Computed values

At the rev-vdW-DF2 level, the reaction AlH(Me-amd)* → Al(Me-amd)* + H* on Al/Rh-terminated RhAl(110) (Me-amd: N,N'-dimethylacetamidinate) (remark: this method missed its lab check) shows an activation barrier from the adsorbed reactant of 0.05 eV. At the r2SCAN+rVV10 with HSE06 band edges level, a Ge substitutional on As in α-arsenic telluride (4i site, CN = 6 (Te), mean d = 2.87 Å) (remark: a further charge may be stable; this method missed its lab check) shows a highest stable charge of 1 e and a lowest stable charge of -1 e. At the ωB97M-V//ωB97X-D3(BJ) level, the reaction TiClBr(g) + e⁻ → TiCl⁻(g) + Br(g) (remark: not checked against measurements) shows a thermochemical threshold energy at 0 K of 3.13 eV. At the r2SCAN level, bcc Nb Σ3 (111)[11̄0] symmetric tilt grain boundary containing C solute (A = 0.76 nm² per solute) (remark: this method missed its lab check; a lower structure of the clean boundary exists) shows a segregation energy from an interstitial site in bulk Nb (negative if bound) (most stable site) of -0.54 eV.